fluorinated monoclinic HfO2(-111), with 18.3 F per nm², surface Hf atom (bonded to 7 O and F; 5.5 Å below the adsorbate-free surface's top heavy atom) beside intact adsorbed HfI4, coverage 0.76 per nm² by HSE06 ΔSCF on r²SCAN+rVV10 geometries (remark: its lab check passed, but had no case like this; the surface is metastable, as it has a lower form; at best metastable, as a reacted form is lower; a bond of the surface opens; less sure for a transition metal in a compound) => ΔBE(Hf 4f7/2) vs. the substrate peak -0.05 eV